First-principles data

HSE06 ΔSCF on r²SCAN+rVV10 geometries gives an O atom (in C9H21HfO3; bonded to C and Hf; accepting an H bond from O; one of 3 alike) of the adsorbed product of the step O-H* + Hf(OiPr)4 → O-Hf(OiPr)3* + iPrOH on (101) surface of α-cristobalite SiO$_2$ with a single-silanol density of 4.9 nm⁻² (θ = 0.61 nm⁻²) (remark: its lab check passed, but had no case like this; the product may have lower forms) a binding energy E$_b$ of the oxygen 1s level with respect to the vacuum level of the surface without adsorbates (calibrated to one measured line) of 536.64 eV and an O 1s core-level shift with respect to the substrate line of -1.32 eV.